Simulation summary

## HfGeTiO6 in No. 156
GGA-PBEsol results
remark: doubtful
electron effective mass m*: 1.33 m0

## NaMnAsO4 in No. 62
PBE+U results
net magnetic moment μ: 0.0 μB per atom

## FeTi2S4 in C2/m, +1% biaxial strain in the (001) plane
SevenNet-0 (machine-learned potential) results
strain-induced change in total energy: 0.805 meV per atom
mean biaxial stress (tension positive): 0.774 GPa

## NaLaAl2As2 in No. 6
GGA-PBE results
remark: doubtful
harmonic average of the effective mass of holes over crystal directions: 0.451 m0